With ωB97X-D3(BJ), we obtain for the gas-phase reaction CrO$_{2}$Cl$_{2}$ + N$_{2}$H$_{4}$ → CrO$_{2}$(NH$_{2}$NH)Cl + HCl a first reactant's reacting Cr–Cl bond length of 2.11 angstrom, a BO_Mayer(Cr–Cl) of the reacting bond in reactant 1 of 1.05, a Hirshfeld charge of Cr in the first reactant of 0.70 e, an internuclear distance of the reacting H–N bond in the second reactant of 1.02 angstrom and a Mayer bond index for the H-N bond that reacts in the second reactant of 0.99.